Simulation summary

hafnium zirconium tantalum nitride Hf₂ZrTa₃N₆ in P6̄2m, No. 189, (101̄0) surface plane, 13.7 Å thick layer by GGA-PBE → surface energy 2.3 J/m2
scandium aluminum nitride ScAlN₂ in P3m1, No. 156, (112̄0) surface plane, 8.3 Å thick layer by PET-MAD-S 1.6 (machine-learned potential) → surface energy 1.6 J/m2
rubidium platinum carbide Rb₂PtC₂ in P3̄m1, No. 164, (112̄0) surface plane, 11.0 Å thick layer by PET-OMat-S (machine-learned potential) → surface energy 0.3 J/m2
RuNiAl₃ intermetallic in I4mm, No. 107, (100) surface plane, 10.7 Å thick layer by SevenNet-l3i5 (machine-learned potential) → surface energy 2.1 J/m2
NaCl-type NaI, (110) surface plane, 4.5 Å thick layer by GGA-PBEsol → surface energy 0.2 J/m2
AuCuFe₂Bi₂ intermetallic in P4̄m2, No. 115, (001) surface plane, 7.6 Å thick layer by GGA-PBEsol (remark: doubtful: it includes the strain energy of another functional's geometry) → surface energy 0.6 J/m2
Al₂AsSb in P3m1, No. 156, (112̄0) surface plane, 4.2 Å thick layer by PET-OMAD-S (machine-learned potential) → surface energy 0.6 J/m2
NiAs-type CrTe, (112̄0) surface plane, 6.2 Å thick layer by PET-OMat-S (machine-learned potential) → surface energy 0.5 J/m2